Calculated properties

When a C atom (in C5H16NSi2; bonded to 3 H and Si; one of 5 alike) of reacted SiMe3(NHSiMe3) (split into C5H16NSi2 (on Co) and CH3 (on Co)) on bare Co(0001) slab (coverage 0.68 per nm²) is calculated with r²SCAN ΔSCF on r²SCAN+rVV10 geometries (remark: its lab check passed, but had no case like this; other products may be lower), the core-level C 1s binding energy (from the Fermi level, calibrated to one measured line) is 283.65 eV. We ran r²SCAN ΔSCF on r²SCAN+rVV10 geometries on a C atom (bonded to 3 H and Hf, and to Si of the surface) of intact adsorbed HfCp2Me2 on dehydrated amorphous SiO2 surface exposing strained silicon atoms and bearing 1.4 free OH groups per square nanometer (coverage 0.69 per nm²) (remark: its lab check passed, but had no case like this; one small patch, and a learned potential made the glass; the surface is metastable, as it has a lower form; partly dissociated, with a bond stretched by over 18%; at best metastable, as a reacted form is lower) and found that its core-level C 1s binding energy (from the vacuum level of the adsorbate-free surface, calibrated to one measured line) is 291.02 eV. When a C atom (in C8H25N4Sn; bonded to 3 H and N; C-N 1.45 Å; one of 6 alike) of reacted Sn(NMe2)4 (turned into C8H25N4Sn (with H from the slab, on Hf and O)) on hydroxylated monoclinic HfO2(-111), with 2.3 terminal OH, 2.3 bridging OH and 2.3 H2O per nm² (coverage 0.76 per nm²) is calculated with r²SCAN ΔSCF on r²SCAN+rVV10 geometries (remark: its lab check passed, but had no case like this; other products may be lower), the core-level C 1s binding energy (from the vacuum level of the adsorbate-free surface, calibrated to one measured line) is 290.21 eV. We ran PBEsol ΔSCF on r²SCAN+rVV10 geometries on a C atom (bonded to H, N and 2 C; one of 2 alike) of intact adsorbed SiH3(NiPr2) on bare Ge(100) slab with p(2×2) dimer buckling (coverage 0.78 per nm²) (remark: its lab check passed, but had no case like this) and found that its core-level C 1s binding energy (from the vacuum level of the adsorbate-free surface, calibrated to one measured line) is 291.01 eV. When a C atom (bonded to 3 H and C; one of 4 alike) of intact adsorbed Zr(NEtMe)4 on bare Cu(111) (coverage 0.67 per nm²) is calculated with r²SCAN ΔSCF on r²SCAN+rVV10 geometries (remark: its lab check passed, but had no case like this; the hole is probably overscreened in this small cell; a charge-transfer final state, so the main line may lie higher), the core-level C 1s binding energy (from the Fermi level, calibrated to one measured line) is 285.71 eV. We ran r²SCAN ΔSCF on r²SCAN+rVV10 geometries on a C atom (in C2H6Ga; bonded to 3 H and Ga, and to Al of the surface) of reacted GaMe3 (split into C2H6Ga (on Al and F) and CH3 (on Al)) on (0001)-oriented AlN with three-quarters of a monolayer of fluorine atoms, referenced to the topmost aluminum layer (coverage 1.00 per nm²) (remark: its lab check passed, but had no case like this; the slab has an unscreened polarization field; the slab's own field lowers the top's lines by roughly 0.55 eV against the substrate's; other products may be lower) and found that its core-level C 1s binding energy (from the vacuum level of the adsorbate-free surface, calibrated to one measured line) is 290.47 eV. We ran PBEsol ΔSCF on r²SCAN+rVV10 geometries on a C atom (bonded to O and Co, and to Ir of the surface; one of 4 alike) of intact adsorbed dicobalt hexacarbonyl tert-butylacetylene on bare Ir(111) slab (coverage 0.63 per nm²) (remark: its lab check passed, but had no case like this; partly dissociated, with a bond stretched by over 18%; at best metastable, as a reacted form is lower) and found that its core-level C 1s binding energy (from the Fermi level, calibrated to one measured line) is 285.76 eV. When a C atom (in C6H7; bonded to 3 C, and to Ni of the surface) of reacted Pt(MeCp)Me3 (split into C2H6Pt (on Ni and Si), C6H7 (on Ni and Si) and CH3 (on Si)) on clean NiSi(010) surface (indexed in Pnma with b as the shortest axis) (coverage 0.89 per nm²) is calculated with RPBE ΔSCF on r²SCAN+rVV10 geometries (remark: its lab check passed, but had no case like this; the thin slab distorts; the surface is metastable, as it has a lower form; other products may be lower), the core-level C 1s binding energy (from the Fermi level, calibrated to one measured line) is 284.52 eV. When a C atom (bonded to 3 H and C) of intact adsorbed EtOH on bare Pt(111) slab (coverage 0.94 per nm²) is calculated with RPBE ΔSCF on r²SCAN+rVV10 geometries, the core-level C 1s binding energy (from the Fermi level, calibrated to one measured line) is 284.15 eV. When a C atom (bonded to 3 H and N; one of 4 alike) of intact adsorbed SiMe2(NMe2)2 on bare β-Si3N4(0001) (coverage 0.67 per nm²) is calculated with HSE06 ΔSCF on r²SCAN+rVV10 geometries (remark: its lab check passed, but had no case like this; the surface is metastable, as it has a lower form; at best metastable, as a reacted form is lower), the core-level C 1s binding energy (from the vacuum level of the adsorbate-free surface, calibrated to one measured line) is 291.25 eV. We ran PBEsol ΔSCF on r²SCAN+rVV10 geometries on a C atom (in C12H31MoN4, which has no bond to the surface; bonded to N and 3 C; one of 2 alike) of reacted Mo(NtBu)2(NMe2)2 (turned into C12H31MoN4 (with H from the slab, with no bond to the surface)) on Ru(0001), with a full layer of H in fcc hollows (coverage 0.63 per nm²) (remark: its lab check passed, but had no case like this; other products may be lower; the hole is probably overscreened in this small cell; a charge-transfer final state, so the main line may lie higher) and found that its core-level C 1s binding energy (from the Fermi level, calibrated to one measured line) is 286.77 eV. We ran HSE06 ΔSCF on r²SCAN+rVV10 geometries on a C atom (in a molecule with no bond to the surface; bonded to O and Ru; one of 3 alike) of intact adsorbed tricarbonyl(2,3-dimethylbutadiene)ruthenium on hydroxylated alpha-phase Al2O3 (0001) with 15.3 × 10¹⁴ bridging OH groups per cm² (coverage 0.73 per nm²) (remark: its lab check passed, but had no case like this) and found that its core-level C 1s binding energy (from the vacuum level of the adsorbate-free surface, calibrated to one measured line) is 292.23 eV. We ran r²SCAN ΔSCF on r²SCAN+rVV10 geometries on a C atom (bonded to 3 F, and to Ti of the surface) of intact adsorbed CF3 on bare TiN(100) surface (coverage 0.86 per nm²) (remark: its lab check passed, but had no case like this) and found that its core-level C 1s binding energy (from the Fermi level, calibrated to one measured line) is 289.63 eV. We ran RPBE ΔSCF on r²SCAN+rVV10 geometries on a C atom (bonded to 3 F, and to Mo of the surface) of intact adsorbed CF3 on bare Mo(110) slab (coverage 0.89 per nm²) (remark: its lab check passed, but had no case like this) and found that its core-level C 1s binding energy (from the Fermi level, calibrated to one measured line) is 289.54 eV. We ran PBEsol ΔSCF on r²SCAN+rVV10 geometries on a C atom (bonded to 3 C, and to Rh of the surface) of intact adsorbed Ru(EtCp)2 on bare Rh(111) slab (coverage 1.01 per nm²) (remark: its lab check passed, but had no case like this; partly dissociated, with a bond stretched by over 18%) and found that its core-level C 1s binding energy (from the Fermi level, calibrated to one measured line) is 284.47 eV. We ran PBEsol ΔSCF on r²SCAN+rVV10 geometries on a C atom (bonded to 3 H and C; one of 2 alike) of intact adsorbed AlMe2(OiPr) on hydroxylated monoclinic ZrO2(-111) surface (4.5 bridging OH/nm²) (coverage 0.75 per nm²) (remark: its lab check passed, but had no case like this; a bond of the surface opens) and found that its core-level C 1s binding energy (from the vacuum level of the adsorbate-free surface, calibrated to one measured line) is 289.27 eV. When a C atom (bonded to 3 H and N; C-N 1.47 Å; one of 2 alike) of intact adsorbed Zr(NMe2)4 on Si(100)-(2×1):F with F–Si–Si–F dimers (coverage 0.85 per nm²) is calculated with PBEsol ΔSCF on r²SCAN+rVV10 geometries (remark: its lab check passed, but had no case like this; at best metastable, as a reacted form is lower), the core-level C 1s binding energy (from the vacuum level of the adsorbate-free surface, calibrated to one measured line) is 291.40 eV. When a C atom (bonded to O and Mo; one of 3 alike) of intact adsorbed Mo(CO)6 on pristine (001) facet of C54-type TiSi2 (coverage 0.64 per nm²) is calculated with PBEsol ΔSCF on r²SCAN+rVV10 geometries (remark: its lab check passed, but had no case like this; the thin slab distorts; the surface is metastable, as it has a lower form; at best metastable, as a reacted form is lower), the core-level C 1s binding energy (from the Fermi level, calibrated to one measured line) is 286.12 eV. We ran RPBE ΔSCF on r²SCAN+rVV10 geometries on a C atom (bonded to H, 2 C and Ru; C-C 1.43 to 1.44 Å, C-Ru 2.17 Å; one of 3 alike) of intact adsorbed Ru(EtCp)2 on bare Pd(111) slab (coverage 0.95 per nm²) (remark: its lab check passed, but had no case like this; partly dissociated, with a bond stretched by over 18%) and found that its core-level C 1s binding energy (from the Fermi level, calibrated to one measured line) is 284.51 eV. We ran r²SCAN ΔSCF on r²SCAN+rVV10 geometries on a C atom (in C2H6, which has no bond to the surface; bonded to 3 H and C; one of 2 alike) of reacted InMe3 (split into CH3ClIn (with Cl from the slab, on Si) and C2H6 (with no bond to the surface)) on Cl-terminated Si0.5Ge0.5(100)-(2×1) (one Cl per dimer atom) (coverage 0.82 per nm²) (remark: its lab check passed, but had no case like this; one random arrangement of the alloy; other products may be lower) and found that its core-level C 1s binding energy (from the vacuum level of the adsorbate-free surface, calibrated to one measured line) is 289.70 eV. When a C atom (in C14H17Ru; bonded to H and 2 C, and to 3 Ta of the surface) of reacted Ru(EtCp)2 (split into C14H17Ru (on Ta) and H (on Ta)) on bare Ta(110) (coverage 0.81 per nm²) is calculated with RPBE ΔSCF on r²SCAN+rVV10 geometries (remark: its lab check passed, but had no case like this; other products may be lower), the core-level C 1s binding energy (from the Fermi level, calibrated to one measured line) is 284.57 eV. We ran PBEsol ΔSCF on r²SCAN+rVV10 geometries on a C atom (in C2H3O2; bonded to 3 H and C) of the adsorbed product of the step OH* + AcOH → OAc* + H2O on hydroxylated (111)-oriented slab of bixbyite In2O3 with 3.4 bridged OH groups per nm² (coverage 0.56 per nm²) (remark: the product may have lower forms) and found that its core-level C 1s binding energy (from the vacuum level of the adsorbate-free surface, calibrated to one measured line) is 289.82 eV. We ran r²SCAN ΔSCF on r²SCAN+rVV10 geometries on a C atom (in C8H19N2Ta; bonded to N and 3 C) of the adsorbed product of the step O-H* + O-Ta(NtBu)(NEt2)2* → (O)2Ta(NtBu)(NEt2)* + HNEt2 (earlier: Ta(NtBu)(NEt2)3 binds at O-H and loses NEt2 as HNEt2) on am-Ta2O5 with a surface OH concentration of 4.7 per nm² (coverage 0.79 per nm²) (remark: its lab check passed, but had no case like this; one small patch, and a learned potential made the glass; the surface is metastable, as it has a lower form; the product may have lower forms) and found that its core-level C 1s binding energy (from the vacuum level of the adsorbate-free surface, calibrated to one measured line) is 290.12 eV. We ran RPBE ΔSCF on r²SCAN+rVV10 geometries on a C atom (in CH3; bonded to 3 H, and to 3 W of the surface; one of 2 alike) of the adsorbed product of the step AlMe2* → AlMe* + Me* (earlier: AlMe3 monomer dissociates at its bond to Me) on bare W(110) slab (coverage 0.88 per nm²) (remark: its lab check passed, but had no case like this; the product may have lower forms) and found that its core-level C 1s binding energy (from the Fermi level, calibrated to one measured line) is 284.51 eV. We ran r²SCAN ΔSCF on r²SCAN+rVV10 geometries on a C atom (in C6H18N3Ti; bonded to 3 H and N; one of 6 alike) of the adsorbed product of the step O-H* + Ti(NMe2)4 → O-Ti(NMe2)3* + HNMe2 on hydroxylated (111)-oriented slab of bixbyite Y2O3 with 3.1 bridged OH groups per nm² (coverage 0.52 per nm²) (remark: its lab check passed, but had no case like this; the product may have lower forms) and found that its core-level C 1s binding energy (from the vacuum level of the adsorbate-free surface, calibrated to one measured line) is 289.82 eV. We ran PBEsol ΔSCF on r²SCAN+rVV10 geometries on a C atom (in C4H11O3Si; bonded to 2 H, O and C; one of 2 alike) of the adsorbed product of the step O-Si(OEt)3* + H2O → O-Si(OH)(OEt)2* + EtOH (earlier: Si(OEt)4 binds at O-H and loses OEt as EtOH) on am-InGaZnO4 with a surface OH concentration of 6.9 per nm² (coverage 0.86 per nm²) (remark: its lab check passed, but had no case like this; one small patch, and a learned potential made the glass; the surface is metastable, as it has a lower form; the product may have lower forms) and found that its core-level C 1s binding energy (from the vacuum level of the adsorbate-free surface, calibrated to one measured line) is 290.82 eV. When a C atom (in C3H9Si; bonded to 3 H and Si; C-Si 1.86 Å; one of 2 alike) of reacted SiMe3Cl (split into C3H9Si (on O) and Cl (on Ti)) on bare TiO2 rutile (110) surface (coverage 0.87 per nm²) is calculated with PBEsol ΔSCF on r²SCAN+rVV10 geometries (remark: its lab check passed, but had no case like this; other products may be lower), the core-level C 1s binding energy (from the vacuum level of the adsorbate-free surface, calibrated to one measured line) is 289.17 eV. When a C atom (in C4H13N2Si; bonded to 3 H and N; C-N 1.45 Å; one of 2 alike) of reacted SiH(NMe2)3 (split into C4H13N2Si (on Ga and N) and C2H6N (on Ga)) on bare GaN(10-10) (coverage 1.01 per nm²) is calculated with HSE06 ΔSCF on r²SCAN+rVV10 geometries (remark: its lab check passed, but had no case like this; other products may be lower), the core-level C 1s binding energy (from the vacuum level of the adsorbate-free surface, calibrated to one measured line) is 290.69 eV. We ran r²SCAN ΔSCF on r²SCAN+rVV10 geometries on a surface C atom (bonded to 3 Si, and to Ga of the adsorbate; level with the adsorbate-free surface's top heavy atom) beside reacted GaMe3 (split into C2H6Ga (on C) and CH3 (on Si)) on clean 4H-SiC (11-20) (coverage 0.93 per nm²) (remark: its lab check passed, but had no case like this; other products may be lower) and found that its core-level C 1s binding energy (from the vacuum level of the adsorbate-free surface, calibrated to one measured line) is 288.12 eV, its core-level C 1s binding-energy shift (relative to the substrate's own line) is 0.31 eV, its initial-state part of the C 1s shift (relative to the substrate's own line) is 0.34 eV and its final-state (screening) part of the C 1s shift (relative to the substrate's own line) is -0.03 eV. When a C atom (in C6H5CoO; bonded to H, 2 C and Co; one of 5 alike) of the adsorbed product of the step CoCp(CO)2 → Co(C5H5)(CO)* + CO* on bare Al(111) slab (coverage 0.91 per nm²) is calculated with PBEsol ΔSCF on r²SCAN+rVV10 geometries (remark: its lab check passed, but had no case like this; the product may have lower forms; a charge-transfer final state, so the main line may lie higher), the core-level C 1s binding energy (from the Fermi level, calibrated to one measured line) is 285.01 eV.